{"compound": "bare TiN(100) surface", "system": "RuO4 adsorbed on a full inhibitor layer of CF3COOH (bound by CF3COOH → C2O2F3* + ½ H2; 5.6 per nm²), less one molecule per cell,, lateral cell area: 1.78 nm²", "method": "rev-vdW-DF2//r2SCAN+rVV10", "remark": "not checked against measurements", "energy of molecular adsorption, with negative values meaning bound [eV]": -3.34}
{"compound": "interface-adjacent O vacancy for o-Hf0.5Zr0.5O2(100) on a-SiO2", "system": "depth 4.5 Å into o-Hf0.5Zr0.5O2 measured from interface 2, 1 Hf + 2 Zr coordination", "method": "TASK", "remark": "one site in one model; the same calculation in HSE06 missed its lab check", "defect charge transition energy (+2/+1) above the valence band edge of orthorhombic Hf0.5Zr0.5O2 [eV]": 2.94, "defect charge transition energy (+1/0) above the valence band edge of orthorhombic Hf0.5Zr0.5O2 [eV]": 3.66, "defect charge transition energy (0/-2) above the valence band edge of orthorhombic Hf0.5Zr0.5O2 [eV]": 4.71}
{"compound": "amorphous InGaZnO4 of low density (5.24 g/cm³)", "system": "O atom (bonded to 3 In; 3.78 Å from the defect) at interstitial H (charge -1; as H on metal; nearest metals Ga at 1.6 Å, In at 2.7 Å, Ga at 2.7 Å, Ga at 2.9 Å and Zn at 2.9 Å)", "method": "DFT (r2SCAN)", "remark": "not checked against measurements; a learned potential made the glass; usually not the lowest form at this charge; without the cell's charged background, about 0.2 eV higher per unit of positive charge; with the core hole its sign may differ", "initial-state ΔBE(O 1s) vs. the O mean in the defect-free film [eV]": 0.02, "initial-state ΔBE(O 1s) vs. the same atom without the defect [eV]": -0.11}
{"compound": "HNMe2 adsorbed on hydroxylated monoclinic HfO2(-111), with 2.3 terminal OH and 2.3 bridging OH per nm²", "system": "undissociated, 0.76 molecules/nm²", "method": "RPA+rSE@PBEsol//r2SCAN+rVV10", "remark": "not checked against measurements", "E_ads (negative for stable adsorption) [eV]": -1.59}
{"compound": "reaction Ti(N(CH3)2)2* → Ti(CH3NCH2)(N(CH3)2)* + H* on Si-terminated TiSi(210) (axes b < c < a)", "method": "rev-vdW-DF2", "remark": "the barrier may be too low, as DFT didn't follow the whole path", "TS C···H distance (bond cleavage) [Å]": 1.65, "absolute value of the transition-state imaginary frequency, frozen slab [cm^-1]": 884, "net charge on the adsorbate at the saddle point (Bader partitioning) [e]": -0.18, "ZPE correction to the forward barrier [eV]": -0.15}
{"compound": "gas-phase reaction Al(CH3O)(CH3)2 → Al(CH3)2 + CH3O", "method": "a collision-limit estimate on ωB97M-V//PBE0-D3(BJ) with Lindemann falloff", "remark": "not checked against measurements", "log10 of the upper-bound first-order rate constant (s⁻¹) at 300 °C under 100 Pa of N2": -26.5}
{"compound": "reaction Ru(PhEt)(chd)* → Ru(PhEt)* + chd* on Ru(10-15)", "system": "PhEt: ethylbenzene, chd: 1,3-cyclohexadiene", "method": "harmonic transition-state theory on r2SCAN+rVV10//rev-vdW-DF2", "remark": "the same calculation in rev-vdW-DF2 missed its lab check on barriers; a bond is so stretched that an adsorbate may be little more than its pieces", "log10 k_f(200 °C) in s⁻¹": 8.0, "log10 k_f(300 °C) in s⁻¹": 8.9, "log10 k_f(400 °C) in s⁻¹": 9.6}
{"compound": "gaseous W(CO)2(N2)", "system": "name: dicarbonyl(dinitrogen)tungsten", "method": "ωB97M-V//ωB97X-D3(BJ)", "change in cation energy upon geometry optimization from the neutral structure [eV]": -0.37, "energy change of the anion on relaxation from the neutral geometry [eV]": -0.05}
{"compound": "copper", "space_group": "Fm-3m", "system": "tensile axis [111], superimposed isotropic tension held at 2 GPa, remaining stresses relaxed, with the hydrostatically expanded crystal as the stress and strain reference", "method": "DFT (r2SCAN)", "lateral strain ε_lat parallel to [1-10] at 1% axial extension [%]": -0.2, "lateral strain ε_lat parallel to [1-10] at 2.5% axial extension [%]": -0.6, "lateral strain ε_lat parallel to [1-10] at 5% axial extension [%]": -1.1, "lateral strain ε_lat parallel to [1-10] at 7.5% axial extension [%]": -1.5, "lateral strain ε_lat parallel to [1-10] at 10% axial extension [%]": -1.8}
{"compound": "Mo(CH3NCH2)* ⟶ Mo* + CH3NCH2* dissociation on the Si-terminated (112) facet of MoSi2 (tetragonal phase)", "method": "optB88-vdW//rev-vdW-DF2", "remark": "this method puts whole depositions too far uphill", "surface reaction energy ΔE, each adsorbate in its own cell [eV]": 0.77}
{"compound": "tetragonal Mo2B", "space_group": "I4/mcm", "method": "optB88-vdW//rev-vdW-DF2", "remark": "not checked against measurements", "E_form [eV/atom]": -0.28, "expt.": "formation enthalpy = -25.5 kcal/mol, or -0.369 eV/atom (298 K)"}
{"compound": "bixbyite diindium trioxide", "system": "N_i defect, charge +3, C2 symmetry, local vibrational mode: the highest of 3", "method": "HSE06 at r2SCAN's lattice", "remark": "its lab check passed, but had no case like this", "vibrational frequency in the harmonic approximation [cm^-1]": 1385}
{"compound": "4H-carborundum", "system": "H_i–O_i, 4H polytype, charge +1, Cs symmetry, local vibrational mode: the 3rd highest of 7, mainly a stretch of C-O", "method": "PBEsol at r2SCAN's lattice", "vibrational frequency in the harmonic approximation [cm^-1]": 1151}
{"compound": "an antiparallel bilayer of ZrS2 on H-MoTe2 in AbA AcB stacking", "system": "sites lettered from the bottom, anions in capitals, strained to a common lattice", "method": "r2SCAN+rVV10", "remark": "not checked against measurements; rough, as the gap is nearly or fully closed", "ΔE relative to AbA BaC stacking [meV per unit cell]": 67.57, "vertical separation between the closest atomic planes of neighboring layers [Å]": 3.836, "potential step ΔV (upper minus lower vacuum) [mV]": -282.9}
{"compound": "polar orthorhombic (Pca21) ZrO2 with Gd on 12.5% of the cation sites and F on 6.25% of the anion sites", "system": "stress-free, one quasi-random Zr28Gd4O60F4 cell, single domain, axis 1 the long one and 3 along the polarization as counted from fluorite", "method": "r2SCAN+rVV10", "remark": "not checked against measurements", "second-order elastic constant C11 [GPa]": 350, "second-order elastic constant C22 [GPa]": 362, "second-order elastic constant C33 [GPa]": 355, "second-order elastic constant C23 [GPa]": 127, "second-order elastic constant C13 [GPa]": 112, "second-order elastic constant C12 [GPa]": 140}
{"compound": "V,N-codoped polar orthorhombic HfO2 (Pca2₁) with V on 6.25% of cation sites and N on 3.12% of anion sites", "system": "stress-free, single Hf30V2O62N2 special quasirandom structure, collective polarization reversal through the Pbcm intermediate with oxygen crossing the cation planes", "method": "r2SCAN+rVV10", "transition-state cell volume normalized per cation site [Å3]": 32.09, "calculated band gap E_g (at the transition state) [eV]": 2.52}